Calculated properties

Fe1 Mo6 Nb8 Ni1 in No. 69, at 12 GPa by r²SCAN -> average volume per atom 15.3 Å³/atom
Cl1 H1 O1 Sr1 in No. 186, +2.25% biaxial strain in the (11-20) plane by r²SCAN -> average volume per atom 19.1 Å³/atom
ordered Ba2GeN2BrI0.5Cl0.5 in No. 1 by HSE06 -> average volume per atom 29.1 Å³/atom
Ba2Ga3Al4Ge in P-4m2 by HSE03 -> average volume per atom 22.9 Å³/atom
ordered Sr0.5Ca1.5CoAgN in No. 69 by r²SCAN -> average volume per atom 18.7 Å³/atom
ruthenium monosilicide (RuSi) in No. 14 by SOGGA -> average volume per atom 12.6 Å³/atom
Cu2 Nb1 Sn4 Zr1 in No. 8 by r²SCAN -> average volume per atom 19.3 Å³/atom
ordered In0.5Ga0.5P0.25Sb0.75 in No. 115 by PET-OMat-S (machine-learned potential) -> average volume per atom 30.6 Å³/atom